Simulation summary

InGa7Te3Se5 [P3m1], Cd substituting for Ga (site 3 of 7), 1 in 21 | r2SCAN+D3(BJ) | substitution energy 1.14 eV
Pt4Pd3Al [C2/m], Cd substituting for Al, 1 in 4 | DFT-r2SCAN | substitution energy 2.04 eV
AlPd₆Ta [#123], In_{Pd} (next to 4 Al and 8 Pd), 1 out of 24 | DFT-PBEsol | substitution energy 0.99 eV
Sn₂CuNi [#164], In_{Sn}, 1 out of 18 | BEEF-vdW (remark: doubtful: it includes the strain energy of another functional's geometry) | substitution energy 0.19 eV
wurtzite-stannite CdCu₂SiS₄, Na_{Cd}, 1 out of 4 | SevenNet-0+D3(BJ) (machine-learned potential) | substitution energy -0.92 eV
Cd₂MgS₃ [#156], Al_{Cd} (site 4 of 4), 1 out of 12 | DFT-r2SCAN (remark: doubtful) | substitution energy 0.13 eV
La2ZnPtO6 [C2/m], Al substituting for Zn, 1 in 4 | DFT-r2SCAN (remark: doubtful) | substitution energy -2.80 eV
Hf₃S₃Se₂Te [#156], Bi_{Te}, 1 out of 4 | optB86b-vdW (remark: doubtful: it includes the strain energy of another functional's geometry) | substitution energy 1.28 eV
Al₅Ga₅CdO₁₆ [#8], Zn_{Ga} (site 3 of 4), 1 out of 5 | DFT-PBEsol | substitution energy 2.86 eV
Ba₂LiNaH₆ [#123], Cd_{Na}, 1 out of 4 | DFT-PBEsol | substitution energy 1.15 eV
Heusler FeCo₂Si, Rh_{Co}, 1 out of 16 | DFT-r2SCAN | substitution energy -0.01 eV
TiZrHf₂N₄ [#166], Mo_{Hf}, 1 out of 8 | DFT-PBEsol | substitution energy 2.98 eV
GaAl2BAs4 [Pmm2], Si substituting for Ga, 1 in 4 | LAK (remark: doubtful: it includes the strain energy of another functional's geometry) | substitution energy 1.94 eV
Heusler SnCo₂Hf, Pd_{Co}, 1 out of 16 | DFT-r2SCAN | substitution energy -0.40 eV
copper(I) tetracyanoborate (CuBC₄N₄) [#215], Zn_{N}, 1 out of 16 | PET-OMat-S (machine-learned potential) | substitution energy 5.14 eV
V₂Nb [#194], Hf_{V} (6-fold site), 1 out of 24 | SCAN+rVV10 (remark: doubtful: it includes the strain energy of another functional's geometry) | substitution energy 1.02 eV